## La8AuGaAl6O24 (P-1), (10-1) surface
DFT-r2SCAN results
γ_surf: 1.1 J m-2